DFT results

crystal & symmetry & system & theory & result \\
\hline
Ti3VAl2N2 & P3m1 & (11-20) surface, 5.9 Å film & HSE06 & calculated bandgap 0.00 eV \\
Cu3AsSe4 & I-42m, no. 121 & Ta-for-Cu substitution (site 2 of 2), 1 of 15 replaced & PET-OMat-S (machine-learned potential) & energy of substitution -0.50 eV \\